First-principles data

We ran DFT-PBEsol on InAl5N6 (P3m1) (+3.6% shear strain between [1-100] and [11-20]) and found that its computed band gap Eg is 1.3 eV. We ran DFT-r2SCAN on Mg2 S3 Se1 Zn2 (P3m1, no. 156) and found that its lowest optical phonon frequency at Γ (imaginary shown as negative) is 46.74 cm-1. We ran PET-OMAD-S (machine-learned potential) on Al3 Sn1 (C2/m, no. 12) and found that its lowest optical phonon frequency at Γ (imaginary shown as negative) is 34.20 cm-1. We ran DFT-r2SCAN on Cd1 Pb1 Se2 (R3̄m, no. 166) ((0001)-plane biaxial strain: +3%) and found that its lattice strain perpendicular to the (0001) planes is -2.947 %. When Co1 O1 Pd1 S1 (R3m, no. 160) is calculated with DFT-PBE (remark: doubtful), the D(E) averaged from about 0.2 eV below to about 0.2 eV above EF is 0.365 states/eV per atom. When a freestanding sheet of Hf1 S2 Se6 Sn3 (in-plane strain: -0.75%, biaxial) is calculated with DFT-r2SCAN, the computed lowest direct band-gap energy E_dir is 0.623 eV. We ran SevenNet-0 (machine-learned potential) on B2 Co1 Fe2 Mn1 (Cm, no. 8) and found that its heat of formation is -0.4 eV atom⁻¹. When MgMo4Al (C2/m) (-1.2% biaxial strain in the (001) plane) is calculated with PET-OMat-S (machine-learned potential), the mean atomic volume is 16 Å3/atom.